Simulation summary

Crystal & Symmetry & Method & r2SCAN-calculated gap in the absence of spin-orbit effects [eV] \\
\hline
SrGeS2 & Pm & r2SCAN meta-GGA & 1.09 \\